Computed values

bare TiN(100), C atom (bonded to 3 H and N; one of 2 alike) of intact adsorbed HNMe2, coverage 0.86 per nm² | PBEsol ΔSCF on r2SCAN+rVV10 geometries (remark: its lab check passed, but had no case like this; the hole is probably overscreened in this small cell) | Fermi-referenced C 1s XPS binding energy calibrated to a single measured peak 286.97 eV
clean AlN(10-10) slab, C atom (in C3H7O; bonded to 3 H and C; C-C 1.54 Å) of reacted iPrOH (split into C3H7O (on Al) and H (on N)), coverage = 1.08/nm2 | r2SCAN ΔSCF on r2SCAN+rVV10 geometries (remark: its lab check passed, but had no case like this; other products may be lower) | binding energy Eb of the carbon 1s level with respect to the vacuum level of the surface without adsorbates (calibrated to one measured line) 289.62 eV